With PBEsol, we obtain for Cd2Zn3S3Se2 (space group Imm2, No. 44) a hole mass (harmonic mean over directions) of 0.287 m_e, a shear modulus (Hill average) of 24.30 GPa, a Young's modulus (Hill average) of 64.94 GPa, a Poisson's ratio (Hill average) of 0.336 and a longitudinal speed of sound in a polycrystal of 4.450 km/s.
With vdW-DF-cx, we obtain for a sheet of GaS2 (space group P-1) (2 layers) a hole mass (harmonic mean over directions) of 2.185 m_e.